| compound | case | method | remark | initial-state In 1s core-level binding energy shift relative to the In average in the defect-free film [eV] | In 1s binding energy shift in the initial-state approximation, relative to the same atom without the defect [eV] |
|---|---|---|---|---|---|
| a-InGaZnO4 at a low density of 4.75 g/cm³ | In atom (bonded to 4 O and 1 H; to 5 O without the defect; 2.23 Å from the defect) at an O vacancy holding one H (charge -1; as H on metal; the missing O was bonded to 2 In and 1 Ga; nearest metals Ga at 1.8 Å, In at 2.2 Å, Zn at 2.7 Å, Ga at 3.0 Å and In at 3.2 Å) | r2SCAN | not checked against measurements; a learned potential made the glass; it may ionize in a larger cell; metals trap two of the electrons, and in HSE06 such forms are almost never as stable as charge +1; without the cell's charged background, about 0.2 eV higher per unit of positive charge; with the core hole its sign may differ | 0.21 | 0.53 |